{"compound": "Ba3In2As2P2", "space_group": "C2", "method": "MACE-MPA-0+D3(BJ) (machine-learned potential)", "S-wave velocity of the polycrystalline material [km/s]": 2.066, "Debye temperature derived from elastic moduli [K]": 219.4}
{"compound": "HfSnGe2O8", "space_group": "C2/m", "method": "PBEsol", "S-wave velocity of the polycrystalline material [km/s]": 3.878, "Debye temperature derived from elastic moduli [K]": 580.9}
{"compound": "SrCaSnO4", "space_group": "Pmc2_1", "method": "HSE06", "S-wave velocity of the polycrystalline material [km/s]": 3.418, "Debye temperature derived from elastic moduli [K]": 472.0}
{"compound": "KIBr", "space_group": "C2/m", "method": "PET-OMAD-S (machine-learned potential)", "S-wave velocity of the polycrystalline material [km/s]": 0.882, "Debye temperature derived from elastic moduli [K]": 84.18}